First-principles data

O vacancy decorated with 2 H atoms near the (001) interface of monoclinic HfO2 on amorphous SiO2, 0.7 Å into the monoclinic HfO2 from interface 1 | TASK (remark: one site in one model; a metastable level in HSE06; the same calculation in HSE06 missed its lab check) | transition level above valence band of monoclinic HfO2 (+2/+1) 4.55 eV | transition level above valence band of monoclinic HfO2 (+1/0) 1.72 eV